[r2SCAN with hybrid band edges] amorphous Sc0.5Si0.5O1.27N0.32 on GaN (remark: a learned potential made the glass): hole barrier = 0.322 eV
[r2SCAN with HSE06 band edges] amorphous ZrO2/crystalline HfNbC2 interface, interfacial oxygen 7 nm⁻² (remark: a learned potential made the glass; doubtful): hole barrier = 4.188 eV
[r2SCAN with HSE06 band edges] crystalline HfWC2 on amorphous Al2O3 (remark: a learned potential made the glass; doubtful): hole barrier = 4.378 eV
[r2SCAN with HSE06 band edges] amorphous HfO2/crystalline Nb3ZrN4 interface, interfacial oxygen 2 nm⁻² (remark: a learned potential made the glass; doubtful): hole barrier = 3.506 eV
[r2SCAN with HSE06 band edges] AuZr on amorphous ZrO2 (remark: a learned potential made the glass; doubtful): hole barrier = 4.194 eV
[r2SCAN with HSE06 band edges] BeSb on amorphous HfSiO4 (remark: a learned potential made the glass; doubtful): hole barrier = 4.678 eV
[r2SCAN with HSE06 band edges] amorphous Al2O3/crystalline Ti3Ir interface, interfacial oxygen 2 nm⁻² (remark: a learned potential made the glass; doubtful): hole barrier = 4.339 eV
[r2SCAN with HSE06 band edges] Cd3Bi on amorphous ZrO2 (remark: a learned potential made the glass; doubtful): hole barrier = 3.879 eV
[r2SCAN with HSE06 band edges] amorphous SiO2/Ag3Sr interface (remark: a learned potential made the glass; doubtful): hole barrier = 6.293 eV
[r2SCAN with HSE06 band edges] IrMo on amorphous HfO2 (remark: a learned potential made the glass; doubtful): hole barrier = 3.637 eV
[r2SCAN with HSE06 band edges] BaTa on amorphous SiO2 (remark: a learned potential made the glass; doubtful): hole barrier = 6.422 eV
[r2SCAN with hybrid band edges] amorphous Sm0.9Ti0.1O1.33N0.15 on 4H-SiC (remark: a learned potential made the glass; 4f levels left out): hole barrier = 1.15 eV
[r2SCAN with HSE06 band edges] Zr on amorphous SiO2 (remark: a learned potential made the glass; doubtful): hole barrier = 5.543 eV
[r2SCAN with HSE06 band edges] amorphous Al2O3/Re3La interface (remark: a learned potential made the glass; doubtful): hole barrier = 4.897 eV
[r2SCAN with hybrid band edges] amorphous DyO1.09N0.27 on GaN (remark: a learned potential made the glass; 4f levels left out): hole barrier = -0.439 eV
[r2SCAN with hybrid band edges] amorphous Al0.8Nd0.2O1.5 on 4H-SiC (remark: a learned potential made the glass; 4f levels left out): hole barrier = 2.684 eV
[r2SCAN with hybrid band edges] amorphous Ti0.6Ge0.4O2 on GaN (remark: a learned potential made the glass): hole barrier = 1.621 eV
[r2SCAN with HSE06 band edges] amorphous HfO2/RuTi interface (remark: a learned potential made the glass; doubtful): hole barrier = 4.019 eV
[r2SCAN+rVV10 with HSE06 band edges] FeNi3(111)/Ge4As2Te7(0001) (remark: this method failed a lab check: a barrier's change between two metals on one substrate): hole barrier = 0.10 eV
[r2SCAN with HSE06 band edges] amorphous HfSiO4/Y interface (remark: a learned potential made the glass; doubtful): hole barrier = 5.107 eV
[r2SCAN with HSE06 band edges] crystalline MoZrC2 on amorphous ZrO2 (remark: a learned potential made the glass; doubtful): hole barrier = 3.643 eV
[r2SCAN with hybrid band edges] amorphous Si0.9B0.1O1.95 on 4H-SiC (remark: a learned potential made the glass): hole barrier = 3.745 eV
[r2SCAN with HSE06 band edges] crystalline MoNbC2 on amorphous ZrO2 (remark: a learned potential made the glass; doubtful): hole barrier = 3.751 eV
[r2SCAN+rVV10 with HSE06 band edges] Sb2Te(0001)/TlI(001) (remark: this method failed a lab check: a barrier's change between two metals on one substrate): hole barrier = 1.27 eV